Simulation summary

r2SCAN gives RuSb2O6 (P42/mnm) a bulk elastic modulus of 190 GPa.
r²SCAN+rVV10 gives CsCu2IBrCl (P21/m) a mean atomic volume of 29 Å3/atom.
r²SCAN+rVV10 gives Bi2Ag3K3 (R-3m) a Vzz(Ag) of -16.2 ×10²¹ V/m², an Ag quadrupolar asymmetry parameter ηQ of 0.26, a Vzz(Bi) of 24.1 ×10²¹ V/m², a Bi quadrupolar asymmetry parameter ηQ of 0.00, a size of the Bi NMR quadrupolar coupling CQ of 246 MHz and a highest-frequency Bi NQR line of 41.0 MHz.
r²SCAN shifted to the HSE06 gap with spin–orbit coupling gives NbUCsO6 (P2_1/c) a n∞ of 1.83, an ε∞ of 3.36, a refractive index n (λ = 589 nm) of 1.87, a long-wavelength refractive-index anisotropy of 0.082, a double refraction for 589 nm light of 0.070 and an Abbe coefficient of 29.